When a C atom (in C6H18N3Zr; bonded to 3 H and N; one of 6 alike) of the adsorbed product of the step O-H* + Zr(NMe2)4 → O-Zr(NMe2)3* + HNMe2 on hydroxyl-covered monoclinic ZrO$_{2}$(001) with a bridging OH density of 7.5 × 10¹⁴ cm⁻² (surface coverage 0.93 nm⁻²) is calculated with r²SCAN on r²SCAN+rVV10 geometries (remark: the product may have lower forms), the ground-state Bader charge of C is 0.43 e, the net Bader charge of the core-ionized carbon atom, core-hole charge included is -0.73 e, the adsorbate's uptake of Bader electrons in response to core ionisation (overstates the charge transfer) is 0.12 and the CLS_max − CLS_min for C 1s over like atoms (initial state) is 0.48 eV.
We ran r²SCAN on r²SCAN+rVV10 geometries on a C atom (bonded to 2 C and 2 Co) of intact adsorbed dicobalt hexacarbonyl tert-butylacetylene on bare monoclinic HfO2(-111) (coverage 0.76 per nm²) (remark: at best metastable, as a reacted form is lower; less sure, as electrons probably drifted into a level that the hole pulls down) and found that its net Bader charge of the core-ionized carbon atom, core-hole charge included is -1.18 e and its adsorbate's uptake of Bader electrons in response to core ionisation (overstates the charge transfer) is 0.14.
We ran r²SCAN on r²SCAN+rVV10 geometries on a C atom (in a molecule with no bond to the surface; bonded to 2 H and 2 C; one of 2 alike) of intact adsorbed Ru(EtCp)2 on hydroxylated α-Al2O3(0001), with 15.3 bridging OH per nm² (coverage 0.73 per nm²) and found that its ground-state Bader charge of C is 0.07 e, its net Bader charge of the core-ionized carbon atom, core-hole charge included is -1.07 e and its adsorbate's uptake of Bader electrons in response to core ionisation (overstates the charge transfer) is 0.05.
When a N-for-C substitution adjacent to an O-for-C substitution in 4H-silicon carbide (4H polytype, charge state -1, at the C site with 4 Si neighbors at 1.89 Å and the C site with 4 Si neighbors at 1.88–1.90 Å) is calculated with r²SCAN, the Bader atomic charge at a single C site (distance to defect centre: 2.8 Å) is -2.77 e, the Bader atomic charge at a single Si site (distance to defect centre: 3.1 Å) is 2.75 e, the Bader atomic charge at a single Si site (distance to defect centre: 3.2 Å) is 1.95 e, the Bader atomic charge at a single C site (distance to defect centre: 3.3 Å) is -2.75 e, the Bader atomic charge at a single Si site (distance to defect centre: 3.4 Å) is 2.82 e and the Bader atomic charge at a single C site (distance to defect centre: 4.0 Å) is -2.73 e.
When a C atom (in a molecule with no bond to the surface; bonded to H, 2 C and Ru; one of 5 alike) of intact adsorbed RuCpEt(CO)2 on α-cristobalite SiO$_{2}$(101) with 4.9 Q³ silanols/nm² (surface coverage 0.61 nm⁻²) is calculated with r²SCAN on r²SCAN+rVV10 geometries, the ground-state Bader charge of C is -0.16 e, the net Bader charge of the core-ionized carbon atom, core-hole charge included is -1.22 e, the adsorbate's uptake of Bader electrons in response to core ionisation (overstates the charge transfer) is 0.05 and the CLS_max − CLS_min for C 1s over like atoms (initial state) is 0.15 eV.
When a C atom (bonded to O and Mo; one of 4 alike) of intact adsorbed Mo(CO)6 on bare Cu(100) (coverage 0.99 per nm²) is calculated with r²SCAN on r²SCAN+rVV10 geometries (remark: at best metastable, as a reacted form is lower), the ground-state Bader charge of C is 0.93 e, the net Bader charge of the core-ionized carbon atom, core-hole charge included is 0.26 e and the adsorbate's uptake of Bader electrons in response to core ionisation (overstates the charge transfer) is 0.95.